| compound | system | method | CBM depth below vacuum [eV] |
|---|---|---|---|
| HfSe3 | nanosheet | r²SCAN | 4.75 |
| GeS2 | nanosheet | PBE+SOC | 4.30 |